Simulation summary

| formula | functional | remark | p-type Schottky barrier [eV] |
|---|---|---|---|
| Ba3Mo on amorphous ZrO2 | r2SCAN with HSE06 band edges | a learned potential made the glass; doubtful | 4.354 |